Simulation summary

Q: What does HSE06 without dispersion (on r²SCAN+rVV10's structures) give for PbFCl-type calcium hydride bromide (scheme: MBD-FI, parts: layers)?
A: The exfoliation energy E_exf at the HSE06 level with no vdW term is -1.6 meV/Å^2.

Task: estimate the HSE06 without dispersion (on r²SCAN+rVV10's structures) result for Ca5O4(OH)2 (No. 164) (scheme: MBD-FI, parts: layers).
Answer: exfoliation energy E_exf at the HSE06 level with no vdW term 2.2 meV/Å^2